DFT results

Q: What does TASK give for interstitial C near the interface of amorphous SiO2 on amorphous InGaZnO4 (1.4 Å into the amorphous InGaZnO4 from interface 2, bonded to 1 Ga + 2 O at charge +2, bonded to 2 O + 1 Zn at charge 0) (remark: one site in one model; shallow levels aren't counted; includes a wider rearrangement of the stack; the defect moves or rebonds away from this site)?
A: The stable charge state q at EF = EV (amorphous InGaZnO4) is 2 e and the thermodynamically stable charge state for EF at the a-InGaZnO4 CBM is 0.00 e.